Simulation summary

Formula, Case, Functional, Remark, Reaction energy for dissociation of the molecule into two hydroxyls [eV]
one added water molecule (whole or as two hydroxyls) in amorphous InGaZnO4, "at a site beside a void where it rests at charge 0 as two hydroxyls, with O bonded to Zn at 2.09 Å, In at 2.16 Å, In at 2.56 Å, and O bonded to In at 2.16 Å, In at 2.18 Å", DD-PBE0, "a learned potential made the glass; not checked against measurements, and a related check on crystals missed; one site in one model", -0.18
one added water molecule (whole or as two hydroxyls) in amorphous In-Zn oxide (In:Zn = 1:3), averaged over sites bordering voids, HISS, "a learned potential made the glass; not checked against measurements, and a related check on crystals missed; the sites that gave a value needn't be typical", -0.47
one added water molecule (whole or as two hydroxyls) in amorphous In-Ga-Zn oxide (In:Ga:Zn = 1:1:2), "at a site beside a void where it rests at charge 0 as two hydroxyls, with O bonded to Ga at 1.91 Å, In at 2.13 Å, and O bonded to Zn at 1.98 Å, In at 2.21 Å", HISS, "a learned potential made the glass; not checked against measurements, and a related check on crystals missed; one site in one model; includes a lasting rearrangement of the glass", -0.30
one added water molecule (whole or as two hydroxyls) in amorphous In-Ga oxide (In:Ga = 3:1), "at a site beside a void where it rests at charge 0 as two hydroxyls, with O bonded to Ga at 1.85 Å, In at 2.14 Å, and O bonded to In at 2.13 Å, In at 2.63 Å", DD-PBE0, "a learned potential made the glass; not checked against measurements, and a related check on crystals missed; one site in one model", -0.10
"water molecule taken up intact or as two OH groups by an amorphous oxide of indium, gallium and zinc in the atomic ratio 1:3:6", "at a site beside a void where it rests at charge 0 as two hydroxyls, with O bonded to Zn at 1.96 Å, Zn at 2.01 Å, Zn at 2.08 Å, and O bonded to Zn at 1.96 Å, Zn at 1.97 Å", HISS, "a learned potential made the glass; not checked against measurements, and a related check on crystals missed; one site in one model", -0.60
one added water molecule (whole or as two hydroxyls) in amorphous In-Ga-Zn oxide (In:Ga:Zn = 10:1:1), "at a site beside a void where it rests at charge 0 as two hydroxyls, with O bonded to In at 2.24 Å, In at 2.24 Å, In at 2.25 Å, and O bonded to Zn at 1.95 Å, In at 2.15 Å", r²SCAN, "a learned potential made the glass; not checked against measurements, and a related check on crystals missed; one site in one model", -0.30
"water molecule taken up intact or as two OH groups by an amorphous oxide of indium, gallium and zinc in the atomic ratio 3:1:2", "at a site beside a void where it rests at charge 0 as two hydroxyls, with O bonded to Zn at 2.05 Å, In at 2.23 Å, In at 2.36 Å, and O bonded to In at 2.07 Å, In at 2.15 Å", HISS, "a learned potential made the glass; not checked against measurements, and a related check on crystals missed; one site in one model", -0.47
one added water molecule (whole or as two hydroxyls) in amorphous In2O3, "at a site beside a void where it rests at charge 0 as two hydroxyls, with O bonded to In at 2.14 Å, In at 2.21 Å, In at 2.64 Å, and O bonded to In at 2.25 Å, In at 2.29 Å, In at 2.30 Å", HSE06, "a learned potential made the glass; not checked against measurements, and a related check on crystals missed; one site in one model; includes a lasting rearrangement of the glass", -0.85
one added water molecule (whole or as two hydroxyls) in amorphous In-Zn oxide (In:Zn = 2:1), "at a site beside a void where it rests at charge 0 as two hydroxyls, with O bonded to In at 2.19 Å, In at 2.22 Å, In at 2.29 Å, and O bonded to In at 2.14 Å, In at 2.22 Å, In at 2.50 Å", HSE06 (relaxed in HSE06), "a learned potential made the glass; not checked against measurements, and a related check on crystals missed; one site in one model", -0.32
"water molecule taken up intact or as two OH groups by an amorphous oxide of indium, gallium and zinc in the atomic ratio 2:1:2", averaged over sites bordering voids, HISS, "a learned potential made the glass; not checked against measurements, and a related check on crystals missed", -0.21
one added water molecule (whole or as two hydroxyls) in amorphous Ga-Zn oxide (Ga:Zn = 1:1), "at a site beside a void where it rests at charge 0 as two hydroxyls, with O bonded to Zn at 1.96 Å, Zn at 2.02 Å, Zn at 2.14 Å, and O bonded to Zn at 1.95 Å, Zn at 1.99 Å, Zn at 2.35 Å", HSE06 (relaxed in HSE06), "a learned potential made the glass; not checked against measurements, and a related check on crystals missed; one site in one model", -0.13
one added water molecule (whole or as two hydroxyls) in amorphous In-Ga oxide (In:Ga = 1:2), "at a site beside a void where it rests at charge 0 as two hydroxyls, with O bonded to Ga at 1.84 Å, Ga at 1.94 Å, and O bonded to Ga at 1.93 Å, Ga at 2.01 Å", DD-PBE0, "a learned potential made the glass; not checked against measurements, and a related check on crystals missed; one site in one model", -0.90